First-principles data

[HSE06 on r2SCAN geometries] amorphous InGaZnO4 of low density (5.53 g/cm³), O atom (bonded to 1 In and 2 Ga; 3.86 Å from the defect) at interstitial H (charge +1; as a hydroxyl; nearest metals Ga at 2.3 Å, Ga at 2.3 Å, Zn at 2.5 Å, In at 2.9 Å and In at 3.0 Å) (remark: such values missed their lab check; a learned potential made the glass; includes a lasting rearrangement of the glass): C_Q (e²qQ/h) of ¹⁷O = 5.23 MHz